Formula & Space group & System & Method & Result & measured \\
\hline
Mg-Y compound Mg$_3$Y & Pm$\bar{3}$m & - & DFT-LDA & wavenumber of the lowest-lying optical phonon at the Brillouin zone centre (negative if imaginary) 163.1 1/cm & - \\
10H-SiC & P3m1 & under uniaxial strain of -0.5% in the [0001] direction & DFT (r2SCAN) & wavenumber of the lowest-lying optical phonon at the Brillouin zone centre (negative if imaginary) 94.27 1/cm; relative permittivity ε$_r$ (electronic contribution, averaged over directions) 6.601; static refractive index n(0) averaged over directions 2.569; birefringence (n$_e$ − n$_o$) 0.036 & unstrained SiC (moissanite, P63mc): size of the birefringence 0.043 (synthetic); unstrained SiC (phase not stated): refractive index 2.57 (at 2000 nm, 298 K); unstrained SiC (α): electronic permittivity 6.7 (from n squared) \\
MgCdZn$_4$Te$_6$ (magnesium cadmium zinc telluride) & P3m1 & - & DFT (PBEsol) & wavenumber of the lowest-lying optical phonon at the Brillouin zone centre (negative if imaginary) 20.70 1/cm & - \\
Ta$_2$CTe$_2$ & R$\bar{3}$m & - & DFT-LDA & wavenumber of the lowest-lying optical phonon at the Brillouin zone centre (negative if imaginary) 79.78 1/cm & - \\
LaSc$_5$O$_9$ (lanthanum scandium oxide) & Cm & - & DFT (r2SCAN) & wavenumber of the lowest-lying optical phonon at the Brillouin zone centre (negative if imaginary) 96.64 1/cm; relative permittivity ε$_r$ (electronic contribution, averaged over directions) 4.619; static refractive index n(0) averaged over directions 2.149 & - \\
Pt-Zn compound PtZn$_3$ & Pmm2 & - & hybrid DFT (HSE06) & wavenumber of the lowest-lying optical phonon at the Brillouin zone centre (negative if imaginary) 85.00 1/cm & - \\
Cu$_5$Si (copper silicide) & P$\bar{6}$2m & under uniaxial strain of -3% in the [11$\bar{2}$0] direction & DFT (r2SCAN) & wavenumber of the lowest-lying optical phonon at the Brillouin zone centre (negative if imaginary) 108.3 1/cm & - \\
Hf-Rh-Zn compound HfRh$_2$Zn & Pmmm & - & DFT (PBEsol) & wavenumber of the lowest-lying optical phonon at the Brillouin zone centre (negative if imaginary) 122.4 1/cm & - \\